Al2CoCuRh2Ti2 (P-4m2, no. 115) | DFT (PBEsol) | near-Fermi-level density of states (DOS, window half-width ≈ 0.4 eV) 0.632 states/eV per atom | spin polarisation near the Fermi level 15.98 % | maximum atom-resolved spin moment 0.956 Bohr magnetons
In5GaN4As2 (Cm), neutral In vacancy (site 2 of 5), 24-atom cell, from the pure elements | r²SCAN+SOC (remark: doubtful: it includes the strain energy of another functional's geometry) | energy of formation 4.3 eV
Ti4MnRh3 (P4/mmm) | PET-OMat-S (machine-learned potential) | E_form -0.7 eV atom⁻¹
SrZnGa2Sn (Imm2), neutral Ga vacancy (5-fold site), 25-atom cell | r2SCAN meta-GGA | mean outward displacement of first-shell atoms from the defect site -0.098 Å | largest displacement of a host atom 0.295 Å
Bi2Ga2Sn (I4/mmm, no. 139), Pb-for-Sn substitution (Pb_Sn), sublattice concentration 1/5 | DFT (PBEsol) | substitution energy 0.1 eV
MoP (P3m1), Gd substituting for Mo, 1 in 18 | SevenNet-0 (machine-learned potential) | substitution energy -0.5 eV
Cr2HfN5Nb2 (R3m, no. 160), Fe-for-Cr substitution (Fe_Cr) (site 1 of 2), sublattice concentration 1/8 | r²SCAN+rVV10 (remark: doubtful: the cells may differ in a second way, such as a distortion that only some of them made, so their differences needn't come from the stated change) | near-Fermi-level density of states (DOS, window half-width ≈ 0.4 eV) 0.329 states/eV per atom | spin polarisation near the Fermi level -1.84 % | cell spin magnetic moment 21.52 Bohr magnetons
SSb2Te2 (R-3m, no. 166) | rVV10 (remark: without LO-TO splitting) | ω_max(Γ) 184 1/cm
MnN4PZn2 (Fmm2, no. 42), Si-for-P substitution (Si_P), sublattice concentration 1/4 | r2SCAN meta-GGA | lattice parameter a 6.301 Å | cell length b 6.306 Å | c 8.626 Å | average of the 4 shortest interatomic distances from the doping site 1.742 Å | atomic volume change ΔΩ/Ω_0 0.290 %
Cs2V5O13 (I4mm), neutral O vacancy (site 4 of 4), 40-atom cell | DFT (PBEsol) (remark: doubtful: the moment doesn't fit the electron count, so bands are partly filled on this k-mesh) | cell spin magnetic moment 1.778 Bohr magnetons | maximum atom-resolved spin moment 0.472 Bohr magnetons
O4Sc4Se4Ti (C2/m, no. 12), (001) face, 16.2 Å thick layer | HSE06 hybrid DFT (remark: doubtful: it includes the strain energy of another functional's geometry) | γ_surf 0.8 J/m^2
KScO2 (P63/mmc), (11-20) surface, 8.0 Å film | r²SCAN+D3(BJ) | theoretical minimum direct band gap 2.901 eV
CuNi5Te8 (I-4m2, no. 119), neutral N interstitial defect (N_i), 28 atoms per supercell | DFT (PBEsol) | near-Fermi-level density of states (DOS, window half-width ≈ 0.4 eV) 0.563 states/eV per atom
CaMgP2Se6, neutral Se vacancy (V_Se) in a sheet, 30-atom cell, μ_i = μ_i(pure element) | MACE-MPA-0 (machine-learned potential) | energy of formation 1.1 eV
OPb4S7 (R3, no. 146) | r2SCAN meta-GGA | density ρ 5.738 g/cc | avg. NN distance r_NN 2.234 Å | lattice parameter a 9.121 Å | c 12.88 Å | avg. distance from O to its 3 NNs 2.302 Å | avg. distance from S to its 3 NNs 2.655 Å
T′-CuLa2O4 (I4/mmm, no. 139) | PBEsol+DMFT | largest paramagnetic-state d-shell local moment at long times 0.153 Bohr magnetons | maximum equal-time d-shell moment 0.728 Bohr magnetons